Calculations on Cs3Nb4Se12 (space group Cm) with r2SCAN+rVV10 yield a computed E_g of 0.00 eV.